Crystal; Space group; System; Theory; Remark; Electron band mass [m₀]; experiment
Cs2TlBiBr6; Fm-3m; -1.6% biaxial strain in the (001) plane; DFT (PBE); -; 0.25; -
Bi₂MnSe₂Te₂; -; 2D form; vdW-DF2; -; 0.11; -
willemite-II Si₃N₄; -; uniaxial strain ∥ [001]: +0.8%; DFT (PBEsol); doubtful: the k-points may have missed a band edge, or a crossing of bands; 0.72; Si3N4 (amorphous): electron mass 0.5 m_e (film, approximate value)
Zn3As2O8; C2/c; on the lattice of Zn3P2O8; DFT (PBEsol); -; 0.35; -
SnHfGe₂O₈; I4̄; -; AM05; -; 0.25; -
Hf2Si2SO7; Cm; -; DFT (r2SCAN); -; 1.59; -
CuBiS2; Pnma; +3.6% biaxial strain in the (001) plane, other dimensions held; DFT (PBE); -; 0.38; -
Al₃As₂Sb; P3m1; -; DFT (PBE); doubtful; 0.11; -
B₃P₂As; I4̄m2; -; r2SCAN+D3(BJ); -; 0.32; -
LiBiTi2O6; R3; -1% biaxial strain in the (0001) plane; DFT (PBE); -; 1.60; -
Al₃GaN₄; P3m1; under biaxial strain of -1.5% in the (0001) plane; mBJ; -; 0.33; -
Zn₂RbAsS; I4̄m2; -; PBE+D3(BJ)+U; -; 0.10; -
ZrHfMg₂O₆; P4/mmm; -; DFT (PBEsol); -; 0.24; -
PaYBa₂O₆; Fm3̄m; -; DFT (PBEsol); doubtful; 8.10; -
SnPtS2Se2; Pm; -; PBE+D3(BJ); doubtful: the gap is so narrow that the bands may be inverted; 0.63; -
SnTiCa₂O₆; P4/mmm; -; DFT-LDA; -; 0.61; -
SbF₃; Pnma; -; r2SCAN+D3(BJ); -; 2.93; -
NaCl-type SrTe; -; under biaxial strain of +1.6% in the (001) plane; DFT-LDA; doubtful; 0.34; -
Ga2AlBN4; Pm; on the lattice of In2AlBN4; DFT-LDA; -; 0.22; -
AlScCu₂O₄; P6̄m2; under biaxial strain of +3% in the (112̄0) plane; DFT-LDA; -; 0.59; -
Sn₃GeO₈; Immm; (100) biaxial strain, ε_∥ = +1.5%, ε_⊥ = 0; DFT (PBEsol); -; 0.17; -
Si2GeO6; C222; +2% biaxial strain in the (010) plane; DFT (r2SCAN); -; 0.53; -
TaNbSe5; Cm; -; DFT (PBE); doubtful; 0.88; -
PbCu₂O₂; C2/c; -; mBJ; -; 0.45; -